Calculated properties

According to HSE06, Ir$_6$AgNi [No. 123] has a net moment of 0.7 μB per atom.
According to HISS, Al$_3$S$_4$ [No. 215] has a theoretical band gap of 0.0 eV.
According to optB88-vdW, cadmoselite (cadmium selenide) (uniaxial strain ε = -1.2% along [1$\bar{1}$00]) has a theoretical smallest direct gap of 0.401 eV. Experiment gives unstrained CdSe (P63mc) a band gap of 1.74 eV (300 K).
According to r2SCAN, K$_4$Au$_2$PBi [No. 38] (uniaxial strain ε = +2% along [100]) has a volume of 32 Å³ per atom.
According to r2SCAN, CoMnTi$_4$ [No. 65] has a bulk modulus of 156 GPa.
According to r2SCAN, TiZrVTe6 [Cm] (+1.6% biaxial strain in the (001) plane) has a density of states within about 0.2 eV of the Fermi level of 0.361 states/eV per atom, a spin polarisation near the Fermi level of 41.05 % and a largest spin moment on one atom of 1.896 μB.
According to SevenNet-0 (machine-learned potential), Sn2PbSi5 [Cmm2] (remark: doubtful: it relaxed to a cell whose proportions differ from the given one's by over 8%) has an energy of formation of 0.2 eV per atom.
According to vdW-DF2, Hg$_2$Cu$_2$Ca$_3$P$_4$ [No. 164] has a volume of 22 Å³ per atom.
At the HSE06 level, chromium(II) bromide [No. 12] shows a largest spin moment on one atom of 3.722 μB.
According to r2SCAN+SOC, Zr2Ag2Mg3Sn [Fmmm] has a density of states within about 0.2 eV of the Fermi level of 0.567 states/eV per atom.
At the rev-vdW-DF2 level, Pt$_3$SSe$_3$Te$_2$ [No. 8] ((001) biaxial strain, ε = -1%) shows a density of states within about 0.2 eV of the Fermi level of 0.278 states/eV per atom, an energy relative to the unstrained cell of 2.078 meV/atom and a mean in-plane stress, positive in tension of -1.494 GPa.
According to PET-OMAD-S (machine-learned potential), Pb$_3$Pd$_2$ [No. 194] has a bulk modulus of 74 GPa.
According to PBEsol+DMFT, VTe$_3$ [No. 63] has a largest lasting moment of a d shell in the paramagnet of 0.298 μB, a largest instantaneous moment of a d shell of 1.946 μB and a mass enhancement of the quasiparticles of 1.215.
At the PET-MAD-S 1.6 (machine-learned potential) level, ZnAg$_2$SiS$_4$ [No. 82] shows an energy of formation of -0.6 eV per atom.
At the PBEsol level, Ga$_2$Ag$_2$SeTe$_3$ [No. 42] shows a theoretical band gap of 0.0 eV.
According to HSE06, SnBe$_2$GeAs$_4$ [No. 82] has a theoretical smallest direct gap of 1.642 eV.
According to GW (G0W0 from r2SCAN), K$_4$CuAgSbBi [No. 8] has a theoretical smallest direct gap of 1.976 eV.
According to PBEsol, Cu$_2$Co$_7$Y$_3$ [No. 166] (using the Y$_3$Co$_7$Pt$_2$ cell parameters) has a net moment of 0.6 μB per atom.
According to r2SCAN, ZrYNO$_2$ [No. 24] (under an applied pressure of 12 GPa) has a hole mass (harmonic mean over directions) of 1.072 m_e.
At the rev-vdW-DF2 level, GaSCl [No. 160] (using the AlSCl cell parameters) shows a shear modulus (Hill average) of 16.70 GPa, a Young's modulus (Hill average) of 42.27 GPa, an elastic constant C11 of 92.91 GPa, an elastic constant C12 of 26.05 GPa and an elastic constant C13 of 8.75 GPa.
According to EAM (force field), MgPd$_5$ [No. 12] has a bulk modulus of 156 GPa.
According to PBEsol, BeCd5Te6 [P3m1] (-1.2% biaxial strain in the (11-20) plane) has a volume of 32 Å³ per atom.
According to BEEF-vdW, Sc$_3$CAs [No. 63] has a density of states within about 0.2 eV of the Fermi level of 0.832 states/eV per atom.
According to SCAN+rVV10, NbRb$_3$O$_4$ [No. 121] ((100) biaxial strain, ε = +3%) has a theoretical band gap of 3.5 eV.